DFT results

At the transition-state theory on r2SCAN+rVV10 level, one HCl molecule on free-standing graphene with a six-atom hole (one ring) whose 6 rim atoms are replaced by N (remark: not checked against measurements; rough, by a factor of ten or more; no tunnelling) shows a log₁₀ of the per-pore translocation rate in s⁻¹ from gas at 25 °C and 1 bar of -7.1, a common logarithm of the kinetic prefactor in s⁻¹ for transmission through one opening from gas at 1 bar and 25 °C of 3.7, a log₁₀ of the per-pore translocation rate in s⁻¹ from gas at 400 °C and 1 bar of -0.5 and a common logarithm of the kinetic prefactor in s⁻¹ for transmission through one opening from gas at 1 bar and 400 °C of 4.2.
According to transition-state theory on HSE06-D3(BJ) on r2SCAN+rVV10 geometries, one N2 molecule on free-standing monolayer h-BN with a triangular nine-atom hole (six B and three N) whose 9 rim atoms each carry one H (remark: not checked against measurements; a lower path may be missing; rough, by a factor of ten or more; no tunnelling) has a log₁₀ of the per-pore translocation rate in s⁻¹ from gas at 25 °C and 1 bar of 4.6 and a log₁₀ of the per-pore translocation rate in s⁻¹ from gas at 400 °C and 1 bar of 6.0.